Simulation summary

GGA-PBEsol gives U₂Mn (P6/mmm, hexagonal) a C12 of 187.3 GPa, a C13 of 45.50 GPa, a C33 of 402.5 GPa, a C44 of 123.2 GPa, a largest atomic spin magnetic moment of 1.506 μ_B and a Poisson's ratio (Voigt–Reuss–Hill average) of 0.239.
r²SCAN predicts that TiCoPtZn (F4̄3m, cubic) (at the lattice parameters of TiCoNiZn) has a C12 of 290.9 GPa, a C44 of 164.1 GPa, a largest atomic spin magnetic moment of 1.228 μ_B, a Poisson's ratio (Voigt–Reuss–Hill average) of 0.361, an aggregate compressional wave velocity VP of 5.984 km s⁻¹ and a speed of sound (shear waves, polycrystal) of 2.791 km s⁻¹.
GGA-PBEsol predicts that HfMnRhCo (F-43m) has a C12 of 163.4 GPa, a C44 of 90.88 GPa, a largest atomic spin magnetic moment of 3.517 μ_B, a Poisson's ratio (Voigt–Reuss–Hill average) of 0.353, an aggregate compressional wave velocity VP of 4.798 km s⁻¹ and a speed of sound (shear waves, polycrystal) of 2.285 km s⁻¹.
GGA-PBEsol predicts that CuTi (Pm3̄m, cubic) (at the lattice parameters of CuHf) has a C12 of 57.64 GPa, a C44 of 47.50 GPa, a largest atomic spin magnetic moment of 0.627 μ_B, a Poisson's ratio (Voigt–Reuss–Hill average) of 0.298, an aggregate compressional wave velocity VP of 4.477 km s⁻¹ and a speed of sound (shear waves, polycrystal) of 2.403 km s⁻¹. In the lab, unstrained CuTi (amorphous) shows a Poisson's ratio of 0.36 (293 K).
GGA-PBEsol gives Fe3Ir (P4/mmm) a C12 of 91.60 GPa, a C13 of 188.4 GPa, a C33 of 301.8 GPa, a C44 of 143.7 GPa, a largest atomic spin magnetic moment of 2.671 μ_B and a Poisson's ratio (Voigt–Reuss–Hill average) of 0.304.
GGA-PBEsol predicts that Fe2GaSi (P4/mmm) (remark: doubtful) has a C12 of 168.1 GPa and a C13 of 168.1 GPa.
GGA-PBEsol predicts that PrAg2In (Fm-3m) (remark: not the ground state) has a C12 of 66.98 GPa, a C44 of 31.61 GPa, a largest atomic spin magnetic moment of 1.969 μ_B, a Poisson's ratio (Voigt–Reuss–Hill average) of 0.360, an aggregate compressional wave velocity VP of 3.471 km s⁻¹ and a speed of sound (shear waves, polycrystal) of 1.623 km s⁻¹.
DFT-LDA predicts that B2 plutonium telluride has a C12 of 53.08 GPa, a C44 of 44.96 GPa, a largest atomic spin magnetic moment of 5.456 μ_B, a Poisson's ratio (Voigt–Reuss–Hill average) of 0.274, an aggregate compressional wave velocity VP of 3.256 km s⁻¹ and a speed of sound (shear waves, polycrystal) of 1.818 km s⁻¹.